Computed values

[r2SCAN meta-GGA] CdP2O6 (space group C2/c), at 300 K: phonon frequency below which 90% of the heat is carried for a grain size of 100 nm = 216 cm-1
[HSE06 with a spin-orbit shift] GaTe/PbI2 bilayer: computed band gap of PbI2 = 2.450 eV, computed band gap of GaTe = 2.105 eV
[r2SCAN+rVV10] Sb(0001) on LiGaO2(100) (β-NaFeO2 structure) (remark: this method failed a lab check: a work of adhesion's change between two substrates): reversible work per unit area to separate the interface into two free surfaces = 0.28 J/m2, effective work of adhesion min(W_sep, 2γ_metal) = 0.28 J/m2, contact angle (CA) = 93 °
[r2SCAN+rVV10 with HSE06 band edges] rhombohedral Bi2Te3(0001) covered by cubic KTaO3(110): valence band offset ΔE_v (positive if lower in Bi2Te3) = -1.41 eV, conduction band offset ΔE_c (positive if lower in Bi2Te3) = 1.94 eV